[r2SCAN+rVV10] a free-standing (101) film of 5 cation layers cut from tetragonal (P42/nmc) ZrO2, indexed on a 3.6 × 3.6 × 5.2 Å cell, bare (remark: not checked against measurements): eff. coordination no., cation layer 1 from the surface, avg. of both faces = 6.0, eff. coordination no., cation layer 2 from the surface, avg. of both faces = 6.9, eff. coordination no., cation layer 3 from the surface, avg. of both faces = 6.9
[r2SCAN+rVV10] free-standing (011) slab of monoclinic (P21/c) HfO2 with 12 cation layers, zero adsorbate coverage (remark: not checked against measurements): eff. coordination no., cation layer 1 from the surface, avg. of both faces = 5.3, eff. coordination no., cation layer 2 from the surface, avg. of both faces = 6.4, eff. coordination no., cation layer 3 from the surface, avg. of both faces = 6.8, eff. coordination no., cation layer 4 from the surface, avg. of both faces = 6.8, eff. coordination no., cation layer 5 from the surface, avg. of both faces = 6.8, eff. coordination no., cation layer 6 from the surface, avg. of both faces = 6.8
[r2SCAN+rVV10] free-standing (011) slab of monoclinic (P21/c) Hf0.5Zr0.5O2 with 6 cation layers, bare, with alternating planes of hafnium and zirconium (remark: not checked against measurements): eff. coordination no., cation layer 1 from the surface, avg. of both faces = 5.25, eff. coordination no., cation layer 2 from the surface, avg. of both faces = 6.45, eff. coordination no., cation layer 3 from the surface, avg. of both faces = 6.8